{"compound": "WSnS4", "space_group": "P-6m2, #187", "method": "LDA", "remark": "doubtful: it includes the strain energy of another functional's geometry", "formation energy per atom [eV per atom]": -0.52}
{"compound": "TaPtS4", "space_group": "P2/m, #10", "method": "PBE+D3(BJ)", "formation energy per atom [eV per atom]": -0.66}
{"compound": "PbHgTe2", "space_group": "R-3m, #166", "method": "PBE", "formation energy per atom [eV per atom]": -0.18}
{"compound": "Au8TeS3Se4", "space_group": "P3m1, #156", "method": "PBE+D3(BJ)", "formation energy per atom [eV per atom]": 0.16}